Calculated properties

Compound, Space group, Case, Theory, Remark, Result
Ag3Al, R-3m, -, r2SCAN, -, density of electronic states g(E) within roughly 0.2 eV on either side of the Fermi level 0.281 states/eV per atom
Na3Sr2CaSb2Bi, Amm2, "neutral Bi vacancy, 36-atom cell", r2SCAN, -, computed energy gap between occupied and unoccupied states 0.041 eV
Pd2CoNiSb8, P-1, -, HSE06, -, computed VBM–CBM gap 0.00 eV
InSbSSe2, -, "neutral Se-on-In antisite in a sheet, 35-atom cell", PBEsol, doubtful: the cell isn't fully relaxed, ionisation energy 4.73 eV